At the PBEsol ΔSCF on r2SCAN+rVV10 geometries level, an F atom (in F4Mo; bonded to Mo, and to 2 Hf of the surface) of reacted MoF6 (split into F4Mo (on Hf and O) and 2 × F (on Hf)) on bare m-HfO₂(001) surface (0.95 nm⁻² coverage) (remark: its lab check passed, but had no case like this; the surface is metastable, as it has a lower form; other products may be lower) shows a core-level F 1s binding energy (from the vacuum level of the adsorbate-free surface, calibrated to one measured line) of 691.48 eV.